Computed values

amorphous Al2O3/amorphous InGaZn4O7 heterostructure, O atom (bonded to 1 H at 0.96 Å and 3 In at 2.20 to 2.40 Å; bonded to the added H; 2.5 Å into the amorphous InGaZn4O7 from the interface) at interstitial H (charge +1; 2.1 Å into the amorphous InGaZn4O7 from the interface) in a stack by PBEsol ΔSCF on HSE06 geometries (remark: atoms' shifts narrowly missed their lab check; one small model of the interface) => core-level O 1s binding-energy shift (relative to the mean line inside the amorphous InGaZn4O7 without the defect) 1.92 eV, initial-state part of the O 1s shift (relative to the mean line inside the amorphous InGaZn4O7 without the defect) 1.21 eV, final-state (screening) part of the O 1s shift (relative to the mean line inside the amorphous InGaZn4O7 without the defect) 0.71 eV
amorphous HfO2/amorphous SiO2 heterostructure, O atom (bonded to 1 Si at 1.64 Å and 2 Hf at 2.26 to 2.33 Å; 2.6 Å from the defect's centre; 1.0 Å into the amorphous HfO2 from the interface) at interstitial H (charge -1; 1.5 Å into the amorphous SiO2 from the interface) in a stack by PBEsol ΔSCF on HSE06 geometries (remark: atoms' shifts narrowly missed their lab check; one small model of the interface) => core-level O 1s binding-energy shift (relative to the mean line inside the amorphous HfO2 without the defect) 0.09 eV, initial-state part of the O 1s shift (relative to the mean line inside the amorphous HfO2 without the defect) -0.34 eV, final-state (screening) part of the O 1s shift (relative to the mean line inside the amorphous HfO2 without the defect) 0.43 eV
amorphous Hf0.5Zr0.5O2/amorphous SiO2 heterostructure, O atom (bonded to 3 Hf at 1.99 to 2.27 Å; 3.3 Å from the defect's centre; 4.3 Å into the amorphous Hf0.5Zr0.5O2 from the interface) at interstitial H (charge -2; spin moment 1 μB; 4.5 Å into the amorphous Hf0.5Zr0.5O2 from the interface) in a stack by PBEsol ΔSCF on HSE06 geometries (remark: atoms' shifts narrowly missed their lab check; one small model of the interface; the mean of any spin-split line; includes a wider rearrangement of the stack) => core-level O 1s binding-energy shift (relative to the mean line inside the amorphous Hf0.5Zr0.5O2 without the defect) -0.63 eV
amorphous In-Ga-Zn oxide (In:Ga:Zn = 2:1:3), O atom (neighbours Zn at 1.98 Å (which has 4 O), Zn at 1.98 Å (4 O), Zn at 2.09 Å (4 O), In at 2.10 Å (5 O); 2.54 Å from the defect) at an O vacancy (charge +2; the missing O was bonded to 1 In, 1 Ga and 2 Zn; nearest metals Zn at 2.1 Å, Zn at 2.3 Å, In at 2.4 Å, Ga at 2.4 Å and Zn at 3.3 Å) by LAK ΔSCF on r²SCAN geometries (remark: not checked against measurements; a learned potential made the glass; without the cell's charged background, about 0.2 eV higher per unit of positive charge) => core-level O 1s binding-energy shift (relative to its element's mean in the defect-free film) 0.34 eV
amorphous InGaZnO4 (cooled at 270 K/ps), O atom (neighbours In at 2.03 Å (which has 5 O), In at 2.07 Å (5 O), In at 2.10 Å (6 O); 2.58 Å from the defect) at an O vacancy with one H 4.6 Å away (charge +1; as H on metal; the missing O was bonded to 1 In and 3 Zn; the metals nearest to the vacant site are Zn at 1.9 Å, Zn at 2.3 Å, In at 2.6 Å, Zn at 2.9 Å and Ga at 3.2 Å) by r²SCAN ΔSCF (remark: not checked against measurements; a learned potential made the glass; includes a lasting rearrangement of the glass; without the cell's charged background, about 0.2 eV higher per unit of positive charge) => core-level O 1s binding-energy shift (relative to its element's mean in the defect-free film) -0.68 eV
HfO2/SiO2 on a (001)-oriented silicon substrate, O atom (bonded to 1 B at 1.36 Å and 1 Si at 1.67 Å with an angle of 136°; bonded to the added B; 0.3 Å into the Si from the Si/SiO2 interface at the channel's upper face) at a Si dangling bond (backed by two Si and one O) with B in place of the Si (charge 0; 1.0 Å into the Si from the Si/SiO2 interface at the channel's upper face) in a stack by PBEsol ΔSCF on HSE06 geometries (remark: atoms' shifts narrowly missed their lab check; one small model of the interface) => core-level O 1s binding-energy shift (relative to the same atom without the defect) 0.38 eV, initial-state part of the O 1s shift (relative to the same atom without the defect) 0.47 eV, final-state (screening) part of the O 1s shift (relative to the same atom without the defect) -0.09 eV
monoclinic HfO2(010) film with Mo(110) top and bottom electrodes and 5.6 × 10¹⁴ cm⁻² of extra oxygen, O atom (bonded to 2 Hf at 2.10 to 2.11 Å and 2 Mo at 2.12 to 2.18 Å; 2.6 Å from the defect's centre; 1.7 Å into the monoclinic HfO2(010) from the electrode's outer plane) at interstitial O (1.5 Å outside the electrode's outer plane) in a stack by LAK ΔSCF on r²SCAN geometries (remark: atoms' shifts narrowly missed their lab check; one small model of the interface; the shift's zero is unsure by a few tenths of an eV) => core-level O 1s binding-energy shift (relative to the mean line 3 to 5.5 Å from the metal in the monoclinic HfO2(010) without the defect) -0.58 eV
indium zinc oxide (amorphous, 1 In per 3 Zn), O atom (neighbours Zn at 1.90 Å (which has 3 O), Zn at 1.95 Å (4 O), Zn at 2.02 Å (4 O), Zn at 2.16 Å (5 O); 2.62 Å from the defect) at an O vacancy holding one H (charge -1; as H on metal; the missing O was bonded to 2 In and 1 Zn; nearest metals Zn at 1.9 Å, In at 2.1 Å, In at 2.2 Å, Zn at 2.6 Å and Zn at 2.9 Å) by r²SCAN ΔSCF (remark: not checked against measurements; a learned potential made the glass; it may ionize in a larger cell; metals trap two of the electrons, and in HSE06 such forms are almost never as stable as charge +1; without the cell's charged background, about 0.2 eV higher per unit of positive charge) => core-level O 1s binding-energy shift (relative to its element's mean in the defect-free film) 0.09 eV
indium zinc oxide (amorphous, 5 In per 1 Zn), O atom (neighbours In at 2.10 Å (which has 5 O), In at 2.13 Å (6 O), Zn at 2.14 Å (5 O), In at 2.18 Å (5 O)), quenched sample no. 7, free of defects by LAK ΔSCF on r²SCAN geometries (remark: not checked against measurements; a learned potential made the glass) => core-level O 1s binding-energy shift (relative to its element's mean in the defect-free film) -0.45 eV
monoclinic zirconium(IV) oxide (No. 14), defect pair of Y on the Zr site and Ga on the Zr site, charge -2, atom: O with 1 Ga at 1.91 Å, 1 Zr at 2.08 Å and 1 Y at 2.22 Å, 1.9 Å from the defect by HSE06 ΔSCF on r²SCAN geometries (remark: such values missed their lab check) => core-level O 1s binding-energy shift (relative to the same site in the perfect crystal) -0.79 eV, core-level O 1s binding-energy shift (relative to the mean over O's sites in the perfect crystal) -1.04 eV
Al2O3/Si(001), O atom (bonded to 3 Al at 1.77 to 1.97 Å; 2.3 Å from the defect's centre; 5.2 Å into the amorphous Al2O3 from the interface) at an O vacancy (charge +2; 6.7 Å into the amorphous Al2O3 from the interface) in a stack by PBEsol ΔSCF on HSE06 geometries (remark: atoms' shifts narrowly missed their lab check; one small model of the interface; includes a wider rearrangement of the stack; atoms move off their sites) => core-level O 1s binding-energy shift (relative to the mean line inside the amorphous Al2O3 without the defect) 0.06 eV, initial-state part of the O 1s shift (relative to the mean line inside the amorphous Al2O3 without the defect) 0.16 eV, final-state (screening) part of the O 1s shift (relative to the mean line inside the amorphous Al2O3 without the defect) -0.10 eV
amorphous HfO2/amorphous Al2O3 heterostructure, O atom (bonded to 3 Al at 1.76 to 1.89 Å; 2.3 Å from the defect's centre; 1.9 Å into the amorphous Al2O3 from the interface) at an O vacancy (charge 0; 0.1 Å into the amorphous Al2O3 from the interface) in a stack by HSE06 ΔSCF (remark: atoms' shifts narrowly missed their lab check; one small model of the interface; a lower structure may be missing) => core-level O 1s binding-energy shift (relative to the same atom without the defect) -0.38 eV
amorphous In2O3, O atom (neighbours In at 2.12 Å (which has 5 O), In at 2.14 Å (6 O), In at 2.22 Å (5 O), In at 2.28 Å (6 O)), quenched sample no. 7, free of defects by LAK ΔSCF on r²SCAN geometries (remark: not checked against measurements; a learned potential made the glass) => core-level O 1s binding-energy shift (relative to its element's mean in the defect-free film) 0.53 eV
amorphous HfO2 on amorphous In3GaZn2O8, O atom (bonded to 4 Hf at 2.07 to 2.78 Å; 4.7 Å from the defect's centre; 4.0 Å into the amorphous HfO2 from the interface) at an O vacancy (charge +2; 0.4 Å into the amorphous HfO2 from the interface) in a stack by r²SCAN ΔSCF on HSE06 geometries (remark: atoms' shifts narrowly missed their lab check; one small model of the interface; includes a wider rearrangement of the stack; atoms move off their sites) => core-level O 1s binding-energy shift (relative to the mean line inside the amorphous HfO2 without the defect) 0.44 eV
SiO2 on the polar faces of GaN, O atom (bonded to 2 Si at 1.60 to 1.64 Å with an angle of 157°; 2.2 Å from the defect's centre; 3.1 Å into the amorphous SiO2 from the interface at the Ga face (0001) of GaN) at an O vacancy (charge 0; 2.5 Å into the amorphous SiO2 from the interface at the Ga face (0001) of GaN) in a stack by r²SCAN ΔSCF on HSE06 geometries (remark: atoms' shifts narrowly missed their lab check; one small model of the interface) => core-level O 1s binding-energy shift (relative to the mean line inside the amorphous SiO2 without the defect) -0.38 eV
β-gallium sesquioxide, Ag on the Ga site, charge -2, on the Ga site with 6 O at 1.94 to 2.07 Å, atom: O with 2 Ga at 1.78 Å and 1 Ag at 2.21 Å, 2.2 Å from the defect by PBEsol ΔSCF on r²SCAN geometries (remark: such values missed their lab check) => core-level O 1s binding-energy shift (relative to the same site in the perfect crystal) -1.53 eV, core-level O 1s binding-energy shift (relative to the mean over O's sites in the perfect crystal) -1.42 eV
ordered Hf0.5Zr0.5O2 (No. 7), defect pair of interstitial H and Sr on the Hf site, polar orthorhombic phase, Hf and Zr in alternate (001) planes, charge -3, atom: O with 2 Zr at 2.04 to 2.23 Å, 1 Hf at 2.12 Å, 1 Sr at 2.36 Å and 2 O at 2.38 to 2.39 Å, 2.3 Å from the defect by PBEsol ΔSCF on r²SCAN geometries (remark: such values missed their lab check) => core-level O 1s binding-energy shift (relative to the same site in the perfect crystal) -0.57 eV, core-level O 1s binding-energy shift (relative to the mean over O's sites in the perfect crystal) -0.80 eV
Hf0.5Zr0.5O2/SiO2 on a (001)-oriented silicon substrate, O atom (bonded to 2 Si at 1.64 Å with an angle of 149°; 1.6 Å from the defect's centre; at the Si/SiO2 interface at the channel's lower face) at a Si dangling bond (backed by two Si and one O) (charge 0; spin moment 1 μB; 0.5 Å into the Si from the Si/SiO2 interface at the channel's lower face) in a stack by HSE06 ΔSCF (remark: atoms' shifts narrowly missed their lab check; one small model of the interface; the mean of any spin-split line) => core-level O 1s binding-energy shift (relative to the mean line inside the amorphous SiO2 on the channel's upper face without the defect) -1.29 eV
amorphous mixed oxide of indium, gallium and zinc in the atomic proportions 1:4:1, O atom (neighbours Ga at 1.85 Å (which has 4 O), In at 2.06 Å (4 O), Zn at 2.06 Å (4 O); 3.37 Å from the defect) at an O vacancy (charge +2; the missing O was bonded to 1 In, 1 Ga and 1 Zn; nearest metals Ga at 2.0 Å, Zn at 2.3 Å, In at 2.8 Å, Ga at 3.1 Å and Zn at 3.1 Å) by LAK ΔSCF on r²SCAN geometries (remark: not checked against measurements; a learned potential made the glass; includes a lasting rearrangement of the glass; without the cell's charged background, about 0.2 eV higher per unit of positive charge) => core-level O 1s binding-energy shift (relative to its element's mean in the defect-free film) 0.25 eV
ZrO2/SiO2 on a (001)-oriented silicon substrate, O atom (bonded to 2 Si at 1.65 to 1.66 Å with an angle of 144°; 6.9 Å from the defect's centre; 0.1 Å into the Si from the Si/SiO2 interface at the channel's upper face) at interstitial H (charge -1; 2.7 Å into the amorphous SiO2 from the SiO2/ZrO2 interface nearest the channel's upper face) in a stack by HSE06 ΔSCF (remark: atoms' shifts narrowly missed their lab check; one small model of the interface) => core-level O 1s binding-energy shift (relative to the same atom without the defect) -0.05 eV
amorphous mixed oxide of indium, gallium and zinc in the atomic proportions 10:1:1, O atom (neighbours Zn at 1.88 Å (which has 4 O), In at 2.08 Å (6 O), Zn at 2.11 Å (5 O), In at 2.40 Å (6 O); 2.57 Å from the defect) at interstitial H (charge -1; as H on metal; nearest metals Zn at 1.8 Å, In at 1.9 Å, In at 2.9 Å, In at 3.3 Å and In at 3.4 Å) by r²SCAN ΔSCF (remark: not checked against measurements; a learned potential made the glass; the structure isn't a minimum in HSE06; usually not the lowest form at this charge; without the cell's charged background, about 0.2 eV higher per unit of positive charge) => core-level O 1s binding-energy shift (relative to its element's mean in the defect-free film) -0.62 eV
pristine cobalt (0001) substrate, O atom (bonded to Mo, and to 3 Co of the surface) of intact adsorbed MoOCl4, θ = 1.19 nm⁻² by PBEsol ΔSCF on r²SCAN+rVV10 geometries (remark: not checked against measurements; at best metastable, as a reacted form is lower) => core-level O 1s binding-energy shift (relative to O bonded to Mo in gaseous MoOCl4, after adding the adsorbate-free surface's work function) -3.09 eV
amorphous mixed oxide of indium, gallium and zinc in the atomic proportions 4:2:3, O atom (neighbours Ga at 1.94 Å (which has 3 O), Zn at 2.03 Å (4 O), In at 2.19 Å (5 O), In at 2.25 Å (6 O); 3.37 Å from the defect) at an O vacancy holding one H (charge -1; as H on metal; the missing O was bonded to 1 In, 1 Ga and 2 Zn; nearest metals Zn at 1.6 Å, Ga at 1.7 Å, Zn at 2.0 Å, In at 2.6 Å and Zn at 3.2 Å) by r²SCAN ΔSCF (remark: not checked against measurements; a learned potential made the glass; it may ionize in a larger cell; metals trap two of the electrons, and in HSE06 such forms are almost never as stable as charge +1; without the cell's charged background, about 0.2 eV higher per unit of positive charge) => core-level O 1s binding-energy shift (relative to its element's mean in the defect-free film) 0.12 eV
amorphous ZrO2 on amorphous SiO2, O atom (bonded to 3 Zr at 1.96 to 2.18 Å; 3.3 Å from the defect's centre; 1.6 Å into the amorphous ZrO2 from the interface) at an O vacancy (charge +2; 2.8 Å into the amorphous ZrO2 from the interface) in a stack by HSE06 ΔSCF (remark: atoms' shifts narrowly missed their lab check; one small model of the interface; includes a wider rearrangement of the stack; atoms move off their sites) => core-level O 1s binding-energy shift (relative to the mean line inside the amorphous ZrO2 without the defect) 0.58 eV